| Crystal | Symmetry | Theory | Orbital moment of Ag with magnetisation in the [1 0 0.98] direction [μ_B] | Ag orbital moment for magnetization along the b axis [μ_B] |
|---|---|---|---|---|
| AgMg5O6 | C2/m | r²SCAN + spin-orbit coupling | 0.031 | 0.031 |